DFT results

reaction Ru(cyclo[CCHCHCHCH])(Cp)* → Ru(Cp)* + cyclo[CCHCHCHCH]* on Ru(0001) by harmonic transition-state theory on r²SCAN+rVV10//rev-vdW-DF2 (remark: the same calculation in rev-vdW-DF2 missed its lab check on barriers) => log10 of the rate constant of the forward reaction in s⁻¹ at 200 °C 4.5, log10 of the rate constant of the forward reaction in s⁻¹ at 300 °C 6.0, log10 of the rate constant of the forward reaction in s⁻¹ at 400 °C 7.1, log10 of the reverse rate coefficient in s⁻¹ per surface site at 300 °C, for unit coverages of the reacting species 8.7
the reaction MoO2Br2* → MoOBr2* + O* on Mo(110) precovered with 3.6 Br per nm², 1.12 nm² cell by harmonic transition-state theory on r²SCAN+rVV10//rev-vdW-DF2 (remark: the same calculation in rev-vdW-DF2 missed its lab check on clean surfaces' barriers; the layer rearranges into a higher form than its reference, and a lower one may exist; it may split as it lands; may be too fast, as any rise to the separated fragments isn't counted) => log10 of the rate constant of the forward reaction in s⁻¹ at 200 °C 4.3, log10 of the rate constant of the forward reaction in s⁻¹ at 300 °C 5.8, log10 of the rate constant of the forward reaction in s⁻¹ at 400 °C 6.9